DFT results

* β-Si₃N₄, defect pair of interstitial oxygen and magnesium replacing silicon, q = -1, S = 1/2, approximate Cs symmetry: DD-PBE0 on HSE06 geometries net unpaired spin on all magnesium atoms combined 0.01 electrons, net unpaired spin on all nitrogen atoms combined 0.37 electrons, net unpaired spin on all oxygen atoms combined 0.60 electrons, net unpaired spin on all silicon atoms combined 0.02 electrons